DFT results

crystal  space group  case  theory  result
MnTiF6  #148  -  PBEsol  softest optical mode frequency at q = 0 (negative if unstable) 57.70 cm^-1
GaBP2  #160  -  PBEsol  softest optical mode frequency at q = 0 (negative if unstable) 122.2 cm^-1
K3O4F  #139  -  r2SCAN  softest optical mode frequency at q = 0 (negative if unstable) 44.35 cm^-1
Be2Zn4S2TeSe3  #5  -  PBEsol  softest optical mode frequency at q = 0 (negative if unstable) 61.39 cm^-1; ⟨ε_∞⟩ 6.962; polarization-averaged long-wavelength refractive index 2.639
AlB3P2As2  #156  +2% biaxial strain in the (0001) plane  r2SCAN  softest optical mode frequency at q = 0 (negative if unstable) 76.54 cm^-1
Ni6AlSi  #123  -  PBEsol  softest optical mode frequency at q = 0 (negative if unstable) 151.5 cm^-1
NbCoCuAl  #216  -  LDA  softest optical mode frequency at q = 0 (negative if unstable) 142.5 cm^-1
BaNi  #194  on the lattice of BaPt  PBEsol  softest optical mode frequency at q = 0 (negative if unstable) -39.01 cm^-1
NbCrN  #129  +1.5% shear strain between [100] and [001]  r2SCAN  softest optical mode frequency at q = 0 (negative if unstable) 142.0 cm^-1
AlGaSSe2  R3m  -  PET-OMat-S+D3(BJ) (machine-learned potential)  softest optical mode frequency at q = 0 (negative if unstable) 42.47 cm^-1
CsGaSe2  #15  at 2 GPa  PBEsol  softest optical mode frequency at q = 0 (negative if unstable) 34.67 cm^-1; ⟨ε_∞⟩ 5.192; polarization-averaged long-wavelength refractive index 2.279
YHgO6I  #149  -  MACE-MPA-0 (machine-learned potential)  softest optical mode frequency at q = 0 (negative if unstable) 30.18 cm^-1